crystal & symmetry & method & calculated bandgap [eV] \\
\hline
Na5InO4 & P-42m, #111 & DFT-HSE06 & 3.02 \\